{"compound": "B20 AlPt", "system": "at 5 GPa", "method": "PBEsol", "VRH Poisson's ratio": 0.328, "polycrystalline P-wave velocity [km s⁻¹]": 5.133, "polycrystalline transverse sound velocity [km s⁻¹]": 2.598, "Debye temperature from elastic constants [K]": 358.9}